DFT results

When the gas-phase reaction SnMe3(nBu) → SnHMe3 + C4H8 (C4H8: 1-butene) is calculated with transition-state theory on ωB97M-V//PBE0-D3(BJ) (remark: not checked against measurements), the log10[k∞(200 °C)/s⁻¹] is -21.7, the log10[k∞(300 °C)/s⁻¹] is -15.6 and the log10[k∞(400 °C)/s⁻¹] is -11.2.
When gaseous CrCl⁻ (septet, anion of: chromium monochloride) is calculated with ωB97X-D3(BJ) (remark: a ground state's spin is unsure), the zero-point energy is 0.015 eV and the harmonic vibrational frequency is 241 cm⁻¹.
When HN(CH3)2(a) → N(CH3)2(a) + H(a) on the Ir(111) facet is calculated with harmonic transition-state theory on optB88-vdW//rev-vdW-DF2 (remark: the same calculation in rev-vdW-DF2 missed its lab check on barriers), the log10 of the forward rate constant in s⁻¹ at 200 °C is 3.6, the log10 of the forward rate constant in s⁻¹ at 300 °C is 5.3, the log10 of the forward rate constant in s⁻¹ at 400 °C is 6.5, the log10 of the reverse reaction rate per site in s⁻¹ at unit coverages and 300 °C is 7.3 and the reactive sticking coefficient at 300 °C (log10) is 0.0.
We ran r2SCAN on r2SCAN+rVV10 geometries on a Cl atom (in ClF; bonded to F, and to O of the surface) of reacted ClF3 (split into ClFO (with O from the slab, with no bond to the surface) and 2 × F (on Si)) on dried non-crystalline SiO2 with strained, surface-exposed Si and free OH at an areal density of 1.4 nm⁻² (adsorbed at an areal density of 0.69/nm²) (remark: one small patch, and a learned potential made the glass; the surface is metastable, as it has a lower form; other products may be lower; less sure, as electrons probably drifted into a level that the hole pulls down) and found that its Cl Bader charge (core-hole state, incl. hole charge) is 1.16 e and its change in adsorbate Bader electron population from the ground state to the core-hole state (overestimates electron transfer) is 0.82.
When Si(nPr)Cl3 adsorbed on Ru(0001), with a full layer of H in fcc hollows (coverage 0.99 × 10¹⁴ cm⁻², molecular state) is calculated with r2SCAN+rVV10 (remark: not checked against measurements), the binding energy to the surface (negative if bound) is -0.63 eV.
We ran LAK on r2SCAN geometries on a Ga atom (with a share of the trapped electrons; neighbours O at 1.86, 1.95 and 1.98 Å; nearest metal Ga at 2.45 Å; 1.48 Å from the defect) at an O vacancy (charge 0; the missing O was bonded to 1 In and 2 Ga; nearest metals Ga at 1.4 Å, Ga at 1.5 Å, In at 2.3 Å, In at 3.3 Å and In at 3.7 Å) in InGaZnO4 quenched into the amorphous state at 270 K ps⁻¹ (remark: such values missed their lab check; a learned potential made the glass; includes a lasting rearrangement of the glass) and found that its ⁷¹Ga quadrupole coupling C_Q (eQV_zz/h) is -35.1 MHz and its η_Q is 0.10.
When a surface Al atom (bonded to 6 Ni and 3 Al, and to N of the adsorbate; 0.2 Å above the adsorbate-free surface's top heavy atom) beside intact adsorbed SiH2(NMe2)2 on bare NiAl(110) (coverage 1.08 per nm²) is calculated with r2SCAN ΔSCF on r2SCAN+rVV10 geometries (remark: its lab check passed, but had no case like this; its calibration, in a metal, may not carry over), the Al 2p3/2 core-level binding energy (CLBE, Fermi-level reference, aligned to one measured peak) is 72.84 eV.
When Mo adatom on freestanding h-BN monolayer with a B vacancy, biaxially stretched by 4% is calculated with rev-vdW-DF2 on r2SCAN+rVV10 geometries (remark: not checked against measurements; leaving the opening costs more), the barrier to cross the sheet from its landing position is 1.00 eV.